Calculated properties

| Formula | Space group | System | Method | Density of states within about 0.2 eV of the Fermi level [states/eV per atom] |
|---|---|---|---|---|
| MoZrGe(100) | #62 | 7.0 Å thick layer | HSE06 | 0.478 |